{"formula": "Cu3Fe", "sg": "P4/mmm", "case": "+2.4% biaxial strain in the (001) plane", "xc": "r2SCAN+rVV10", "remark": "doubtful: it includes the strain energy of another functional's geometry", "total energy per atom referenced to zero strain [meV per atom]": 7.782}
{"formula": "Sn4S5Se3", "sg": "P3m1", "case": "+3% biaxial strain in the (0001) plane, other dimensions held", "xc": "PET-OMat-S+D3(BJ) (machine-learned potential)", "total energy per atom referenced to zero strain [meV per atom]": 18.33, "mean biaxial stress (tension positive) [GPa]": 3.885}
{"formula": "Al3O6V", "sg": "R3", "case": "-2% biaxial strain in the (0001) plane", "xc": "PET-OMat-S (machine-learned potential)", "total energy per atom referenced to zero strain [meV per atom]": 11.51, "mean biaxial stress (tension positive) [GPa]": -10.30}
{"formula": "AsNb", "sg": "I4_1md", "case": "+2.4% biaxial strain in the (001) plane", "xc": "DFT (PBEsol)", "total energy per atom referenced to zero strain [meV per atom]": 19.73, "mean biaxial stress (tension positive) [GPa]": 7.632}
{"formula": "tetragonal GeO2", "case": "+1.6% biaxial strain in the (001) plane", "xc": "rigid-ion Morse (force field)", "total energy per atom referenced to zero strain [meV per atom]": 7.034, "mean biaxial stress (tension positive) [GPa]": 7.205}
{"formula": "TaNbAl6", "sg": "C2/m", "case": "+2.4% biaxial strain in the (001) plane", "xc": "PET-MAD-S 1.6 (machine-learned potential)", "total energy per atom referenced to zero strain [meV per atom]": 14.32, "mean biaxial stress (tension positive) [GPa]": 5.818}
{"formula": "Cd3SSeTe", "sg": "Imm2", "case": "-1% biaxial strain in the (001) plane", "xc": "DFT (PBE)", "total energy per atom referenced to zero strain [meV per atom]": 0.956, "mean biaxial stress (tension positive) [GPa]": -0.434}
{"formula": "brookite O2Ti", "case": "-1.2% biaxial strain in the (001) plane", "xc": "DFT (PBEsol)", "total energy per atom referenced to zero strain [meV per atom]": 3.293, "mean biaxial stress (tension positive) [GPa]": -3.760}
{"formula": "CdS", "sg": "P6_3mc", "case": "+0.75% uniaxial strain along [0001]", "xc": "DFT (PBEsol)", "total energy per atom referenced to zero strain [meV per atom]": 0.264, "uniaxial stress (+ tensile, − compressive) [GPa]": 0.524}
{"formula": "Se", "sg": "P3_121", "case": "+2.4% shear strain between [0001] and [11-20]", "xc": "PBE+D3(BJ)", "total energy per atom referenced to zero strain [meV per atom]": 1.686, "shear stress σs [GPa]": 0.904}
{"formula": "PbSe2Sn", "sg": "R-3m", "case": "-3.6% biaxial strain in the (10-10) plane, other dimensions held", "xc": "DFT (PBE)", "total energy per atom referenced to zero strain [meV per atom]": 29.20, "mean biaxial stress (tension positive) [GPa]": -4.903}
{"formula": "GeSi4C5", "sg": "I-4m2", "case": "+2.4% uniaxial strain along [110]", "xc": "DFT-LDA", "total energy per atom referenced to zero strain [meV per atom]": 6.351, "uniaxial stress (+ tensile, − compressive) [GPa]": 8.300}
{"formula": "perovskite GeMgO3", "sg": "Pnma", "case": "+0.5% biaxial strain in the (001) plane", "xc": "rigid-ion Morse (force field)", "total energy per atom referenced to zero strain [meV per atom]": 0.646, "mean biaxial stress (tension positive) [GPa]": 2.182}
{"formula": "AuPd", "sg": "R-3m", "case": "+3.6% biaxial strain in the (10-10) plane", "xc": "EAM (force field)", "total energy per atom referenced to zero strain [meV per atom]": 19.77, "mean biaxial stress (tension positive) [GPa]": 5.277}
{"formula": "As4Mo4PW", "sg": "Cm", "case": "+2.4% biaxial strain in the (001) plane, other dimensions held", "xc": "PET-MAD-S 1.6 (machine-learned potential)", "total energy per atom referenced to zero strain [meV per atom]": 24.97, "mean biaxial stress (tension positive) [GPa]": 9.969}
{"formula": "CdHgSSe", "sg": "R3m", "case": "-0.5% uniaxial strain along [0001]", "xc": "DFT (r2SCAN)", "total energy per atom referenced to zero strain [meV per atom]": 0.157, "uniaxial stress (+ tensile, − compressive) [GPa]": -0.306}
{"formula": "MnMoO4", "sg": "Cmmm", "case": "+1% biaxial strain in the (010) plane", "xc": "DFT-LDA", "remark": "doubtful", "total energy per atom referenced to zero strain [meV per atom]": 3.768}
{"formula": "PtNi3SiGe3", "sg": "Pm", "case": "-0.8% uniaxial strain along [001]", "xc": "SevenNet-0 (machine-learned potential)", "total energy per atom referenced to zero strain [meV per atom]": 0.184, "uniaxial stress (+ tensile, − compressive) [GPa]": -0.531}
{"formula": "1T-Se2Sn", "case": "+2.25% shear strain between [11-20] and [1-100]", "xc": "PBE+D3(BJ)", "total energy per atom referenced to zero strain [meV per atom]": 1.514, "shear stress σs [GPa]": 0.850}
{"formula": "N2NbZr", "sg": "P3m1", "case": "+4.5% shear strain between [11-20] and [1-100]", "xc": "PET-MAD-S 1.6 (machine-learned potential)", "total energy per atom referenced to zero strain [meV per atom]": 7.659, "shear stress σs [GPa]": 4.774}
{"formula": "ordered SnSe0.75S0.25", "sg": "Pm-3m", "case": "+2.4% biaxial strain in the (111) plane", "xc": "SevenNet-0 (machine-learned potential)", "total energy per atom referenced to zero strain [meV per atom]": 4.493, "mean biaxial stress (tension positive) [GPa]": 1.101}
{"formula": "Al5CuNi3Ru", "sg": "P4mm", "case": "+2.4% shear strain between [100] and [001]", "xc": "MACE-MPA-0 (machine-learned potential)", "total energy per atom referenced to zero strain [meV per atom]": 2.319, "shear stress σs [GPa]": 2.458}
{"formula": "PbSn4Te5", "sg": "I4/mmm", "case": "+3% uniaxial strain along [100]", "xc": "PET-MAD-S 1.6 (machine-learned potential)", "total energy per atom referenced to zero strain [meV per atom]": 3.313, "uniaxial stress (+ tensile, − compressive) [GPa]": 1.083}
{"formula": "AsGa2InSb2", "sg": "P3m1", "case": "-0.5% biaxial strain in the (11-20) plane", "xc": "MACE-MPA-0 (machine-learned potential)", "total energy per atom referenced to zero strain [meV per atom]": 0.427, "mean biaxial stress (tension positive) [GPa]": -0.459}